First-principles data

## LaRh$_{6}$Ge$_{3}$As in #187, Pb substituting for Ge (Pb$_\text{Ge}$), 1 in every 9 substituted
PBEsol results
substitution energy: 1.97 eV

## Sc2V2O7 in C2/m, Mn substituting for Sc, 1 in 6
mBEEF results
remark: doubtful: it includes the strain energy of another functional's geometry
substitution energy: 4.33 eV

## Sc$_{4}$SbTe$_{3}$ in #12, I substituting for Te (I$_\text{Te}$) (site 1 of 2), 1 in every 18 substituted
PBEsol results
substitution energy: 0.87 eV

## rhombohedral bismuth ferrite in #161, Ta substituting for Fe (Ta$_\text{Fe}$), 1 in every 6 substituted
HSE06 results
remark: doubtful: it includes the strain energy of another functional's geometry
substitution energy: -2.91 eV

## WCrCo$_{2}$ in #123, Ta substituting for W (Ta$_\text{W}$), 1 in every 8 substituted
r2SCAN-L results
remark: doubtful: it includes the strain energy of another functional's geometry
substitution energy: -0.34 eV

## Ge3Se2Te in P21/m, As substituting for Te, 1 in 8
r²SCAN results
remark: doubtful: it includes the strain energy of another functional's geometry
substitution energy: 0.66 eV

## Zr5Te4 in I4/m, Mn substituting for Zr (12-fold site), 1 in 15
PBEsol results
substitution energy: 1.58 eV

## Ga$_{4}$Al$_{3}$P$_{7}$ in #44, In substituting for Ga (In$_\text{Ga}$) (site 2 of 2), 1 in every 8 substituted
r2SCAN+SOC results
substitution energy: 0.42 eV